First-principles data

Bi11Co2O20 (space group P1); r2SCAN+U; effective density of states in the valence band at 300 K: 2.7e+19 cm⁻³; separation of the two highest valence bands in the VBM spin channel: 0.07 eV; depth of the opposite-spin valence-band top below the VBM: 0.07 eV